First-principles data

[r2SCAN] InAu₂Pd₅ (I4/mmm): free-carrier plasma energy without interband screening = 4.27 eV, smallest principal value of unscreened ħω_p = 3.59 eV, Q_LSP (−ε′/ε″) at 633 nm = 0.49, percentage of solar radiation absorbed by an opaque slab = 33 %, T_vis of a 10 nm film = 26 %, hyperbolic spectral bandwidth Δ(ħω) = 0.00 eV
[r2SCAN+rVV10] AgLaSrSe₃ (P2₁/m): electron effective mass mn* (density of states) = 1.1 m_0, effective conduction band density of states (300 K) = 3.1e+19 cm⁻³, energy of the next conduction band above the lowest one = 0.17 eV, hole effective mass = 0.70 m_0, hole DOS mass mdh = 1.1 m_0, hole effective density of states (Nv) at 300 K = 2.7e+19 cm⁻³
[r2SCAN+rVV10] Rb2K2OI2 (I4/mmm): first-neighbor distance r(K–O) = 2.64 Å, first-neighbor distance r(Rb–O) = 2.68 Å, first-neighbor distance r(K–I) = 3.67 Å
[r2SCAN] CuPtNi₂ (I4̄m2): first-neighbor distance r(Ni–Cu) = 2.57 Å, shortest Ni–Ni distance = 2.57 Å, first-neighbor distance r(Ni–Pt) = 2.57 Å
[r2SCAN] Ir12In2Si7 (P-6): CIE L* = 76, CIELAB a* (+ red, − green) = 1, color parameter b* = 0.00, chroma in the CIE L*a*b* colour space = 1
[r2SCAN] CaPd2Al2 (P4/nmm): 4d-projected electron count per Pd site in the occupied bands = 9.4, centre of gravity of the occupied Pd 4d states with respect to the Fermi energy = -3.79 eV, 3p-projected electron count per Al site in the occupied bands = 2.3, centre of gravity of the occupied Al 3p states with respect to the Fermi energy = -2.90 eV
[r2SCAN] CsZr₂As₃O₁₂ (R3̄c): bulk modulus = 90 GPa
[r2SCAN+rVV10] Al₂MgBa₂Sb₄ (C2/m): calculated lowest direct bandgap = 0.43 eV, calculated band gap with SOC = 0.11 eV
[r2SCAN] AlAu₅Mg (P4/mmm): absorption cross section per unit volume of a small sphere in water from 400 to 700 nm = 20 μm²/μm³, absorption cross section per unit volume of a small sphere in water from 700 to 1350 nm = 1.9 μm²/μm³
[r2SCAN+rVV10] C₁₂H₁₃CuN₃O₆ (P1̄): main component Vzz of the EFG tensor at Cu = -11.2 ×10²¹ V/m², EFG asymmetry parameter η at the Cu site = 0.23, Cu quadrupolar coupling constant CQ (absolute value) = 59.6 MHz, highest zero-field quadrupole resonance frequency of the Cu nuclei = 30.1 MHz
[r2SCAN] BaAuSe₂O₆ (C2/c): mean atomic volume = 17.9 A^3/atom
[r2SCAN] RhZnTeO₆ (P3̄1c): magnitude of the Rh spin magnetic moment with spin-orbit coupling = 0.44 μ_B, total ms (with SOC) = 0.98 μB per formula unit
[r2SCAN] CaIr2Al2 (P4/mbm): Al quadrupolar coupling constant CQ (absolute value) = 4.20 MHz, highest zero-field quadrupole resonance frequency of the Al nuclei = 1.23 MHz
[r2SCAN] RuRbCsF₆ (P312): heat of formation = -2.54 eV per atom
[r2SCAN] Au₂Sc₃La (Pmc2₁): absorption cross section per unit volume of a small sphere in water from 400 to 700 nm = 20 μm²/μm³, absorption cross section per unit volume of a small sphere in water from 700 to 1350 nm = 5.4 μm²/μm³
[r2SCAN] Yb5Au3 (I4/mcm): mean Bader charge on ytterbium atoms = 1.16 e, mean Bader charge on gold atoms = -1.94 e